First-principles data

Calculations on neutral selenium on the sulfur site (site 3 of 3) in trigonal MoTaS<sub>3</sub>Se (P-3m1) (36-atom cell) with BEEF-vdW yield a density of states within about 0.4 eV of the Fermi level of 0.333 states/eV per atom.
Calculations on Zr substituting for Sr in beta-SrSi2 (I41/amd) (1 in 10) with r²SCAN+SOC yield a density of states within about 0.4 eV of the Fermi level of 0.280 states/eV per atom.
With DFT-r2SCAN, we obtain for an arsenic-on-phosphorus substitution (6-fold site) in hexagonal Cr<sub>6</sub>HfP<sub>4</sub> (P-6m2) (1 in 12) a density of states within about 0.4 eV of the Fermi level of 0.550 states/eV per atom, a spin polarisation near the Fermi level of 0.07 %, a net spin moment of the cell of 32.54 μB and a largest spin moment on one atom of 2.168 μB.
Calculations on hexagonal AlTi<sub>2</sub>O (P6<sub>3</sub>/mmc) with DFT-r2SCAN yield a density of states within about 0.4 eV of the Fermi level of 0.575 states/eV per atom.
With DFT-r2SCAN, we obtain for orthorhombic PtCo<sub>2</sub>Fe<sub>6</sub> (Immm) a density of states within about 0.4 eV of the Fermi level of 0.525 states/eV per atom, a spin polarisation near the Fermi level of -47.42 % and a largest spin moment on one atom of 3.018 μB.
With DFT-PBEsol, we obtain for neutral palladium on the copper site (site 6 of 7) in orthorhombic Cu<sub>13</sub>Pd<sub>3</sub> (Amm2) (32-atom cell) a density of states within about 0.4 eV of the Fermi level of 0.337 states/eV per atom.
With GAM, we obtain for Ga substituting for Si in Cu7Si (Fm-3m) (1 in 4) a density of states within about 0.4 eV of the Fermi level of 0.260 states/eV per atom.
Calculations on tetragonal PtFe<sub>8</sub> (I4/mmm) with optPBE-vdW yield a density of states within about 0.4 eV of the Fermi level of 0.874 states/eV per atom, a spin polarisation near the Fermi level of -8.50 % and a largest spin moment on one atom of 2.568 μB.
With DFT (LDA), we obtain for a manganese-on-germanium substitution (site 1 of 3) in trigonal IrGe<sub>4</sub> (P3<sub>1</sub>21) (1 in 24) a density of states within about 0.4 eV of the Fermi level of 0.291 states/eV per atom, a spin polarisation near the Fermi level of 2.34 %, a net spin moment of the cell of 3.679 μB and a largest spin moment on one atom of 3.683 μB.
With AM05, we obtain for Pb substituting for Nb (next to 3 C and 3 N) in Nb2MoCN2 (P3m1) (1 in 8) a density of states within about 0.4 eV of the Fermi level of 0.202 states/eV per atom.
With DFT-r2SCAN, we obtain for a neutral missing silver atom (10-fold site) in monoclinic Ga<sub>4</sub>Ag<sub>8</sub>Sr (C2/m) (26-atom cell) a density of states within about 0.4 eV of the Fermi level of 0.308 states/eV per atom.
With DFT-HSE06, we obtain for trigonal AlMoTiN (P-3m1) a density of states within about 0.4 eV of the Fermi level of 0.452 states/eV per atom.
Calculations on tetragonal NiRu<sub>2</sub>B<sub>2</sub> (P4/mbm) with DFT-r2SCAN yield a density of states within about 0.4 eV of the Fermi level of 0.622 states/eV per atom.
With r²SCAN+SOC, we obtain for Zn substituting for Mg (14-fold site) in Ca2Mg3Y (P4/mmm) (1 in 12) a density of states within about 0.4 eV of the Fermi level of 0.830 states/eV per atom.
With N12, we obtain for an iridium-on-nickel substitution in awaruite (FeNi<sub>3</sub>) (1 in 24) a density of states within about 0.4 eV of the Fermi level of 1.024 states/eV per atom, a spin polarisation near the Fermi level of -56.92 % and a largest spin moment on one atom of 2.747 μB.
With DFT (LDA), we obtain for tetragonal PtMoTi<sub>2</sub> (P4/mmm) a density of states within about 0.4 eV of the Fermi level of 0.729 states/eV per atom.
Calculations on pyrite-type rhodium dioxide with TM yield a density of states within about 0.4 eV of the Fermi level of 0.660 states/eV per atom.
With DFT-r2SCAN, we obtain for a gallium-on-gold substitution in cubic AuCo<sub>4</sub>Sc (F-43m) (1 in 4) a density of states within about 0.4 eV of the Fermi level of 0.877 states/eV per atom, a spin polarisation near the Fermi level of -56.45 % and a largest spin moment on one atom of 1.742 μB.
With HSE12s, we obtain for orthorhombic GaInNAs (Pmm2) a density of states within about 0.4 eV of the Fermi level of 0.104 states/eV per atom.
Calculations on Hf3Zr3RuS (P1) with DFT-r2SCAN yield a density of states within about 0.4 eV of the Fermi level of 0.622 states/eV per atom and an energy of mixing from Zr6RuS and Hf6RuS in the P-1 structure of 12.05 meV/atom.
With DFT-r2SCAN, we obtain for a neutral Hf vacancy in HfAg3S4 (P-43m) (32-atom cell) a density of states within about 0.4 eV of the Fermi level of 0.704 states/eV per atom.
Calculations on Mo3P (I-42m) with DFT-HSE06 yield a density of states within about 0.4 eV of the Fermi level of 0.545 states/eV per atom.
Calculations on a neutral Si-on-Au antisite (4-fold site) in GdAu2Si2 (P4/nmm) (30-atom cell) with TASK yield a density of states within about 0.4 eV of the Fermi level of 0.225 states/eV per atom, a spin polarisation near the Fermi level of -0.98 %, a net spin moment of the cell of 42.46 μB and a largest spin moment on one atom of 6.816 μB.
With N12, we obtain for neutral gallium on the iridium site (site 1 of 3) in tetragonal Ga<sub>3</sub>CuIr<sub>4</sub>La<sub>2</sub> (P-4m2) (30-atom cell) a density of states within about 0.4 eV of the Fermi level of 0.500 states/eV per atom.
With MGGAC, we obtain for a molybdenum-on-aluminum substitution in MoSi2-type AlAu<sub>2</sub> (1 in 9) a density of states within about 0.4 eV of the Fermi level of 0.251 states/eV per atom, a spin polarisation near the Fermi level of 5.55 % and a largest spin moment on one atom of 1.315 μB.
With DFT-PBEsol, we obtain for tetragonal AlIr<sub>4</sub>Ta<sub>3</sub> (P4/mmm) a density of states within about 0.4 eV of the Fermi level of 0.611 states/eV per atom.
With DFT-HSE06, we obtain for tetragonal Bi<sub>4</sub>ZnMgCa<sub>2</sub> (I-4m2) (remark: doubtful) a density of states within about 0.4 eV of the Fermi level of 0.095 states/eV per atom.
Calculations on a neutral missing calcium atom in trigonal SnCuCa (P31m) (27-atom cell) with r²SCAN+SOC yield a density of states within about 0.4 eV of the Fermi level of 0.451 states/eV per atom.
Calculations on a neutral missing copper atom (site 3 of 3) in tetragonal AlCu<sub>4</sub>Ca<sub>2</sub>Ge<sub>3</sub> (P-4m2) (30-atom cell) with DFT-HSE06 yield a density of states within about 0.4 eV of the Fermi level of 0.341 states/eV per atom.
Calculations on K2BaTa3O9 (P-3m1) with DFT-r2SCAN yield a density of states within about 0.4 eV of the Fermi level of 0.149 states/eV per atom.
With optB88-vdW, we obtain for neutral tantalum on the niobium site in rhombohedral NbTaC<sub>2</sub> (R-3m) (32-atom cell) a density of states within about 0.4 eV of the Fermi level of 0.343 states/eV per atom.
Calculations on a phosphorus-on-oxygen substitution in cubic niobium monoxide (Pm-3m) (8.33% P) with DFT-HSE06 yield a density of states within about 0.4 eV of the Fermi level of 0.243 states/eV per atom.